Computed values

LaNi2Si2 in P4/nmm, neutral La vacancy (V(La)), 30-atom cell, from the pure elements by PBEsol -> E_f 4.74 eV
ordered Ga0.875Al0.125As0.125Sb0.875 in R3m, neutral Sb on the Ga site (Sb(Ga)) (site 6 of 7), 48-atom cell, from the pure elements by PET-OMat-S (machine-learned potential) -> E_f 1.63 eV
TiPt3Se8 in P-3m1, neutral Ti-on-Pt antisite (site 1 of 2), 36-atom cell, from the pure elements by r²SCAN+D3(BJ) -> E_f -1.86 eV
ordered LiCl0.5Br0.5 in P-4m2, neutral Br vacancy (V(Br)), 32-atom cell, from the pure elements by PBEsol -> E_f 4.24 eV